First-principles data

When the reaction O-H* + MoCl5 → O-MoCl4* + HCl (with that O pulled off the surface) on hydroxylated monoclinic HfO2(-111), with 2.3 terminal OH and 2.3 bridging OH per nm² (1.31 nm² cell) is calculated with optB88-vdW//r²SCAN+rVV10 (remark: r2SCAN+rVV10 missed its lab check on barriers; a lower path may exist; other bonds change too), the transition-state energy relative to the separated reactants is -1.66 eV.
We ran optB88-vdW//r²SCAN+rVV10 on the reaction Ta(NtBu)(NMe2)3 → C10H26N4Ta* + H* (by C-H scission; Ta(NtBu)(NMe2)3 = (tert-butylimido)tris(dimethylamido)tantalum) at a full inhibitor layer of aniline (bound by aniline → C6H6N* + ½ H2; 2.7 per nm²) on bare W(110) surface (surface cell area 1.48 nm²) (remark: not checked against measurements; an unconfirmed saddle; the inhibitors move aside, over an unknown barrier) and found that its transition-state energy relative to the separated reactants is 0.12 eV, its activation barrier relative to the adsorbed state is 1.30 eV and its ΔETS, inhibited minus uninhibited surface, each at its best site is 3.38 eV.
We ran ωB97M-V//r²SCAN+rVV10 on the reaction O-[C3H9Si]* + Cu(hfac)2 → O-Cu(hfac)* + [C3H9Si]hfac (Cu(hfac)2 = bis(hexafluoroacetylacetonato)copper) at a full inhibitor layer of (dimethylamino)trimethylsilane (bound by SiMe3(NMe2) + H* → SiC3H9* + C2H7N; 0.7 per nm²) on methyl-terminated amorphous SiO₂ with residual OH (2.8 Si-CH₃ and 1.4 OH per nm²), a model of SiOCH (surface cell area 1.45 nm²) (remark: not checked against measurements; an unconfirmed saddle; one patch of a glass that a learned potential made; the slab may have a lower form) and found that its transition-state energy relative to the separated reactants is 0.85 eV.
When the reaction [C5H14NSi]* + Cu(hfac)2 → hfac* + [C5H14NSi]Cu(hfac)* (Cu(hfac)2 = bis(hexafluoroacetylacetonato)copper) at a full inhibitor layer of (dimethylamino)trimethylsilane (bound by SiMe3(NMe2) → SiC5H14N* + ½ H2; 1.9 per nm²) on bare Ru(0001) surface (surface cell area 1.57 nm²) is calculated with rev-vdW-DF2//r²SCAN+rVV10 (remark: not checked against measurements; from a constrained structure, not a true saddle), the transition-state energy relative to the separated reactants is -0.09 eV.
We ran optB88-vdW//r²SCAN+rVV10 on the reaction [C4H9S]* + Si(NCO)4 → NCO* + [C4H9S]Si(NCO)3 at a full inhibitor layer of butanethiol (bound by BuSH → C4H9S* + ½ H2; 6.1 per nm²) on bare Cu(111) (1.48 nm² cell) (remark: not checked against measurements; a surface atom is drawn up, over an unknown barrier; an inhibitor lifts off the surface, over an unknown barrier; from a constrained structure, not a true saddle) and found that its transition-state energy relative to the separated reactants is 3.32 eV and its activation barrier relative to the adsorbed state is 3.89 eV.
When the reaction Mn(EtCp)2 → C14H17Mn* + H* (by C-H scission, on the surface's metal atoms; Mn(EtCp)2 = bis(ethylcyclopentadienyl)manganese) on bare TiN(100) surface (surface cell area 1.16 nm²) is calculated with rev-vdW-DF2//r²SCAN+rVV10 (remark: r2SCAN+rVV10 missed its lab check on barriers; crowded by its periodic images; the gas's spin state is unsure), the transition-state energy relative to the separated reactants is -2.02 eV.